Simulation summary

crystal & space group & functional & constant-volume specific heat (Cv, 298 K) [kJ/(kg K)] \\
\hline
CsSbS2 & P21/c & r²SCAN+rVV10 & 0.296 \\
CuO & I4/m & DFT (r2SCAN) & 0.504 \\
CoNbO4 & C2/m & r²SCAN+U & 0.486 \\
anhydrite III (CaSO4) & P6222 & DFT (r2SCAN) & 0.723 \\
Na5Tm4Si4O16F & I-4 & DFT (r2SCAN) & 0.467 \\
La3SiN4F & Pnma & DFT (r2SCAN) & 0.340 \\
KTl4I5 & Immm & r²SCAN+rVV10 & 0.166 \\
CuCr3O8 & C2/m & r²SCAN+U & 0.624 \\